Computed values

DFT (r2SCAN) run on ZrN [Fm-3m], unsupported 1.78-nm-thick nanosheet with (110) faces, made, conduction along [001] at 300 K, 11 atomic planes thick (remark: not checked against measurements; magnetic here, unlike the bulk, perhaps spuriously) finished: ballistic conductance per width = 20.0 G₀/nm, ballistic conductance per cross-sectional area = 0.869 ×10¹⁵ S/m², ratio to the bulk's ballistic conductance per area = 0.828, ratio to the bulk's conductivity (at the same constant relaxation time) = 0.695, share of the ballistic conductance in the majority spin channel = 51 %
ωB97M-V//ωB97X-D3(BJ) run on reactant complex of the gas-phase oxidative addition IrCp(CO) + HBr → IrHCpBr(CO), S = 1 (remark: not checked against measurements; strong spin-orbit coupling is left out) finished: enthalpy at 298 K relative to the separated reactants = -24.8 kJ/mol
hybrid DFT (HSE06) run on interstitial hydrogen close to the interface between pseudomorphic Al0.25Ga0.75As and GaAs(001), 0.1 Å into GaAs from interface 1, bonded to 1 As + 1 Ga at charge +1 and to 1 Ga at charge -1 (remark: one site in one model; shallow levels aren't counted) finished: stable charge with the Fermi level at the VBM of GaAs = 1 e, stable charge with the Fermi level at the CBM of GaAs = -1 e
DFT (r2SCAN) run on amorphous In-Ga-Zn oxide (In:Ga:Zn = 3:1:2), O atom (bonded to 1 In, 1 Ga and 2 Zn; 3.87 Å from the defect) at interstitial H (charge -1; as H on metal; nearest metals Ga at 1.7 Å, In at 1.9 Å, In at 2.3 Å, Zn at 3.2 Å and Ga at 3.5 Å) (remark: not checked against measurements; a learned potential made the glass; usually not the lowest form at this charge; without the cell's charged background, about 0.2 eV higher per unit of positive charge; with the core hole its sign may differ) finished: initial-state O 1s binding-energy shift (relative to its element's mean in the defect-free film) = 0.51 eV, initial-state O 1s binding-energy shift (relative to the same atom without the defect) = 0.07 eV
hybrid DFT (HSE06) run on interstitial hydrogen near the interfaces of SiO2 with the two polar faces of GaN, Ga-face (0001) GaN against a-SiO2, interface 1, 1.8 Å into the amorphous side, neighbours 1 O (charge +1) or 1 Si (charge -1) (remark: one site in one model; a metastable level; includes a wider rearrangement of the stack; the H stays a proton, with its electrons on the stack's own atoms; this method missed its lab check) finished: transition level above valence band of GaN (0/-1) = 1.66 eV, transition level below conduction band of GaN (0/-1) = 1.55 eV, transition level above valence band of amorphous SiO2 (0/-1) = 2.70 eV, transition level below conduction band of amorphous SiO2 (0/-1) = 4.77 eV
LC-ωPBE-D3(BJ)/SMD//B3LYP-D4 run on aqueous Zr(OH)2F-OZr(OH)3 + HF reaction (Zr–O cleavage, ZrO2 cluster model), 3 added explicit waters, c(etchant) = 1 mol/L, via initial addition of the new group to the metal (remark: this method missed its lab check; the metal has fewer neighbors than in many solids, so may react far more easily than its film; the metal may hold too few waters; ωB97M-V's barriers on metals are below measured ones; forms with a further bridge, which can be much lower, were left out) finished: Gibbs energy barrier at 25 °C (largest rise from the reactants or any minimum reached first) = 50.9 kJ/mol, log10 of the Eyring rate per bond in s⁻¹ (25 °C, 1 mol/L of etchant) = 3.9
DFT (r2SCAN) run on theta-Al2O3 [C2/m], hafnium dopant on an aluminum site, on Al bonded to 6 O at 1.93 Å on average, magnetization 0 μB per cell at charge +1 and 1 μB per cell at charge 0 (remark: such energies were too low in their lab check) finished: vertical photoionization energy (electron release from charge 0) = 2.58 eV, vertical emission energy if radiative (hole capture at charge 0) = 2.99 eV
a mean-field microkinetic model on RPBE//rev-vdW-DF2 (worse than guessing on published processes) run on sequential thermal exposure of Ni/Si-terminated NiSi(010) (axes b < a < c) to Ni(PF3)4, then Si2Cl6, then H2 for NiSi ALD, doses: 10 Pa for 2 s then 100 Pa for 10 s then 100 Pa for 10 s, with 5 s purges (remark: this model missed its lab check; may include a sideways shift of the top layer, which this method favours; no growth of NiSi; that may be false, as this functional puts deposition too far uphill) finished: net Ni growth per cycle (100 °C) = 0.00 atoms/nm², net Si growth per cycle (100 °C) = 0.00 atoms/nm², net Ni growth per cycle (200 °C) = 0.00 atoms/nm², net Si growth per cycle (200 °C) = 0.00 atoms/nm², net Ni growth per cycle (300 °C) = 0.00 atoms/nm², net Si growth per cycle (300 °C) = 0.00 atoms/nm²
transition-state theory with Eckart tunneling on ωB97M-V//ωB97X-D3(BJ) run on Co(CO)3 + CH3OH → CoH(CH3O)(CO)3 (gas phase, oxidative addition) (remark: this method missed its lab check on rates; may be far slower at low pressure) finished: log10 of the reaction probability per collision (100 °C, high-pressure limit) = -17.7, log10 of the reaction probability per collision (200 °C, high-pressure limit) = -15.0, log10 of the reaction probability per collision (300 °C, high-pressure limit) = -13.1, log10 of the reaction probability per collision (400 °C, high-pressure limit) = -11.8
LAK on r²SCAN geometries run on a-GaZnO (Ga:Zn = 1:1), Zn atom (bonded to 4 O; 2.79 Å from the defect) at interstitial H (charge -1; as a hydroxyl; nearest metals Ga at 2.5 Å, Zn at 2.6 Å, Zn at 2.8 Å, Zn at 2.8 Å and Ga at 3.1 Å) (remark: such values missed their lab check; a learned potential made the glass; metals trap two of the electrons; includes a lasting rearrangement of the glass) finished: quadrupole coupling C_Q of ⁶⁷Zn = -22.5 MHz
r²SCAN+rVV10 run on bare Cu(110), band of the rock of CH3 bonded to N (the 3rd highest in wavenumber of 4 such; one mode per cell) at the reacting site after the step SiMe3(NMe2) → SiMe3* + NMe2*, 1.1 nm² cell (remark: not checked against measurements; the product may have lower forms) finished: infrared intensity (per cell, field normal to the surface) = 0.0 km/mol
r²SCAN+rVV10 run on a shorted capacitor of tetragonal (P4mm) PbZr0.5Ti0.5O3 (001) between TiC(001) electrodes, 17 cation planes thick, ending in PbO, ordered alloy, rock-salt TiC strained to fit the film, abrupt single-domain model, planes counted from the interface that the polarization points away from (remark: not checked against measurements; the electrode is strained by up to 7.7%) finished: out-of-plane polar cation-anion offset in cation plane 1 = 0.43 Å, out-of-plane polar cation-anion offset in cation plane 2 = 0.29 Å, out-of-plane polar cation-anion offset in cation plane 3 = 0.42 Å, out-of-plane polar cation-anion offset in cation plane 4 = 0.31 Å, out-of-plane polar cation-anion offset in cation plane 5 = 0.41 Å, out-of-plane polar cation-anion offset in cation plane 6 = 0.31 Å